DFT results

- (110) SnTiSe4 surface in Imma, 5.2 Å thick: PET-OMAD-S (machine-learned potential) surface energy 0.3 J/m2
- NbTaNa2O6 in R3m: mBJ average electron effective mass 0.74 m0
- Ge2SbGaTe5 in P3m1: rVV10 calculated bandgap 0.0 eV
- brucite MgH2O2, 2D sheet, 2 monolayers: DFT-LDA (remark: doubtful) harmonic mean of the directional hole effective masses 1.058 m0
- AlGaInP3 in P3m1, neutral aluminum self-interstitial (Al_i), 24-atom supercell: PBE+D3(BJ) calculated widest gap in the density of states around E_F 0.686 eV, calculated E_LUMO − E_HOMO 0.000 eV
- ordered MoSe0.5Te1.5, 2D sheet: HSE (remark: doubtful: the k-points may have missed a band edge, or a crossing of bands) CBM depth below vacuum 4.4 eV
- In3P2As in I4/mmm: WC average DOS within approximately ±0.4 eV of the Fermi level 0.500 states/eV per atom
- Sc6Ga3YN10 in Pm: AM05 (remark: doubtful: it includes the strain energy of another functional's geometry) ΔE_mix vs. C2/m Y2Sc3N5 and C2/m Ga2Sc3N5 27.12 meV atom⁻¹
- ordered Sn0.125Si0.875C in F-43m: HSE calculated bandgap 2.2 eV
- Al4CuRu in R-3m: GGA-PBEsol lowest ω_opt(Γ) (< 0 if imaginary) 94.60 cm-1
- (110) B2 FeCo surface, 12.1 Å thick: GGA-PBE surface energy 2.3 J/m2
- MnP-type PdGe in Pnma, (010) surface, 3.6 Å film: GGA-PBEsol average nearest-neighbor distance 2.502 Å, extent of the slab's atomic coordinates along the surface normal 2.699 Å, shortest interatomic distance d_min 2.502 Å
- (100) WTi surface in Cmmm, 7.8 Å thick: DFT-LDA average DOS within approximately ±0.2 eV of the Fermi level 1.214 states/eV per atom
- SnZnBr6 in R3: PET-OMAD-S+D3(BJ) (machine-learned potential) bulk modulus B_0 19 GPa
- (010) ordered Sn0.5Ge0.5Te surface in Cm, 6.4 Å thick: DFT-LDA VBM depth below vacuum 4.7 eV
- (11-20) ordered Hg0.5Zn0.5S surface in P3m1, 3.9 Å thick: GGA-PBE calculated bandgap 2.4 eV